| crystal | system | functional | Si-Ge Wiberg bond order (bond to the leaving group) | intrinsic atomic orbital charge on the central Si [e] | intrinsic atomic orbital charge on the leaving Ge [e] |
|---|---|---|---|---|---|
| second transition state for hydrolysis of the Si–Ge bond in the SiGe cluster model Si(OH)3-Ge(GeH3)3 in water | 3 further explicit waters, in pure water, associative path; at this point: Si-Ge breaks | ωB97M-V/SMD//B3LYP-D4 | 0.30 | 1.83 | -0.41 |